Computed values

1. Ti2Pd9In in P4/mmm: r²SCAN absorption cross section per particle volume (C_abs/V) for a small sphere immersed in water, 400 to 700 nm 9.1 μm²/μm³, absorption cross section per particle volume (C_abs/V) for a small sphere immersed in water, 700 to 1350 nm 2.2 μm²/μm³
2. Ni2CuGa in P4/mmm: r²SCAN absorption cross section per particle volume (C_abs/V) for a small sphere immersed in water, 400 to 700 nm 19 μm²/μm³, absorption cross section per particle volume (C_abs/V) for a small sphere immersed in water, 700 to 1350 nm 4.0 μm²/μm³
3. Hf4Rh5Ir in C2/m: r²SCAN absorption cross section per particle volume (C_abs/V) for a small sphere immersed in water, 400 to 700 nm 12 μm²/μm³, absorption cross section per particle volume (C_abs/V) for a small sphere immersed in water, 700 to 1350 nm 4.5 μm²/μm³
4. hexagonal BaVSe3: r²SCAN absorption cross section per particle volume (C_abs/V) for a small sphere immersed in water, 400 to 700 nm 9.5 μm²/μm³, absorption cross section per particle volume (C_abs/V) for a small sphere immersed in water, 700 to 1350 nm 12 μm²/μm³
5. HfPd2Ga2 in Pmmn: r²SCAN absorption cross section per particle volume (C_abs/V) for a small sphere immersed in water, 400 to 700 nm 18 μm²/μm³, absorption cross section per particle volume (C_abs/V) for a small sphere immersed in water, 700 to 1350 nm 5.5 μm²/μm³
6. Ti3Rh5 in Pbam: r²SCAN absorption cross section per particle volume (C_abs/V) for a small sphere immersed in water, 400 to 700 nm 7.6 μm²/μm³, absorption cross section per particle volume (C_abs/V) for a small sphere immersed in water, 700 to 1350 nm 3.5 μm²/μm³
7. Ta2V3Cr in R-3m: r²SCAN absorption cross section per particle volume (C_abs/V) for a small sphere immersed in water, 400 to 700 nm 9.0 μm²/μm³, absorption cross section per particle volume (C_abs/V) for a small sphere immersed in water, 700 to 1350 nm 2.7 μm²/μm³
8. CaMgAg6 in Pmm2: r²SCAN absorption cross section per particle volume (C_abs/V) for a small sphere immersed in water, 400 to 700 nm 33 μm²/μm³, absorption cross section per particle volume (C_abs/V) for a small sphere immersed in water, 700 to 1350 nm 1.7 μm²/μm³
9. Pd2PtGe in P4/mmm: r²SCAN absorption cross section per particle volume (C_abs/V) for a small sphere immersed in water, 400 to 700 nm 8.5 μm²/μm³, absorption cross section per particle volume (C_abs/V) for a small sphere immersed in water, 700 to 1350 nm 2.1 μm²/μm³
10. BaPt2Si in Pnma: r²SCAN absorption cross section per particle volume (C_abs/V) for a small sphere immersed in water, 400 to 700 nm 19 μm²/μm³, absorption cross section per particle volume (C_abs/V) for a small sphere immersed in water, 700 to 1350 nm 6.1 μm²/μm³
11. NbCuZnIn in Pmmm: r²SCAN absorption cross section per particle volume (C_abs/V) for a small sphere immersed in water, 400 to 700 nm 12 μm²/μm³, absorption cross section per particle volume (C_abs/V) for a small sphere immersed in water, 700 to 1350 nm 7.9 μm²/μm³
12. Ba2NiZn4 in I4/mmm: r²SCAN absorption cross section per particle volume (C_abs/V) for a small sphere immersed in water, 400 to 700 nm 18 μm²/μm³, absorption cross section per particle volume (C_abs/V) for a small sphere immersed in water, 700 to 1350 nm 7.8 μm²/μm³
13. Sc3Te2S2 in C2/m: r²SCAN absorption cross section per particle volume (C_abs/V) for a small sphere immersed in water, 400 to 700 nm 11 μm²/μm³, absorption cross section per particle volume (C_abs/V) for a small sphere immersed in water, 700 to 1350 nm 8.2 μm²/μm³
14. MgAu6Ge2 in C2/m: r²SCAN absorption cross section per particle volume (C_abs/V) for a small sphere immersed in water, 400 to 700 nm 16 μm²/μm³, absorption cross section per particle volume (C_abs/V) for a small sphere immersed in water, 700 to 1350 nm 3.9 μm²/μm³
15. Mg3Au4Al2 in C2/m: r²SCAN absorption cross section per particle volume (C_abs/V) for a small sphere immersed in water, 400 to 700 nm 14 μm²/μm³, absorption cross section per particle volume (C_abs/V) for a small sphere immersed in water, 700 to 1350 nm 3.1 μm²/μm³
16. Rh2SnSb in P21/m: r²SCAN absorption cross section per particle volume (C_abs/V) for a small sphere immersed in water, 400 to 700 nm 13 μm²/μm³, absorption cross section per particle volume (C_abs/V) for a small sphere immersed in water, 700 to 1350 nm 3.3 μm²/μm³
17. Mn2CoRu in P4/mmm: r²SCAN absorption cross section per particle volume (C_abs/V) for a small sphere immersed in water, 400 to 700 nm 11 μm²/μm³, absorption cross section per particle volume (C_abs/V) for a small sphere immersed in water, 700 to 1350 nm 4.2 μm²/μm³
18. La2Ir2Cu in C2/c: r²SCAN absorption cross section per particle volume (C_abs/V) for a small sphere immersed in water, 400 to 700 nm 13 μm²/μm³, absorption cross section per particle volume (C_abs/V) for a small sphere immersed in water, 700 to 1350 nm 4.4 μm²/μm³
19. Hf3Te2 in I4/mmm: r²SCAN+rVV10 absorption cross section per particle volume (C_abs/V) for a small sphere immersed in water, 400 to 700 nm 9.7 μm²/μm³, absorption cross section per particle volume (C_abs/V) for a small sphere immersed in water, 700 to 1350 nm 6.0 μm²/μm³
20. Hf4RhAg in P4/mmm: r²SCAN absorption cross section per particle volume (C_abs/V) for a small sphere immersed in water, 400 to 700 nm 13 μm²/μm³, absorption cross section per particle volume (C_abs/V) for a small sphere immersed in water, 700 to 1350 nm 5.6 μm²/μm³
21. ZrFeGa in Imma: r²SCAN absorption cross section per particle volume (C_abs/V) for a small sphere immersed in water, 400 to 700 nm 15 μm²/μm³, absorption cross section per particle volume (C_abs/V) for a small sphere immersed in water, 700 to 1350 nm 5.2 μm²/μm³
22. La3Ag2In7 in R-3m: r²SCAN absorption cross section per particle volume (C_abs/V) for a small sphere immersed in water, 400 to 700 nm 12 μm²/μm³, absorption cross section per particle volume (C_abs/V) for a small sphere immersed in water, 700 to 1350 nm 3.7 μm²/μm³
23. CaFeO3 in Pnma: r²SCAN+U absorption cross section per particle volume (C_abs/V) for a small sphere immersed in water, 400 to 700 nm 16 μm²/μm³, absorption cross section per particle volume (C_abs/V) for a small sphere immersed in water, 700 to 1350 nm 12 μm²/μm³
24. IrPtCuGa in F-43m: r²SCAN absorption cross section per particle volume (C_abs/V) for a small sphere immersed in water, 400 to 700 nm 16 μm²/μm³, absorption cross section per particle volume (C_abs/V) for a small sphere immersed in water, 700 to 1350 nm 5.5 μm²/μm³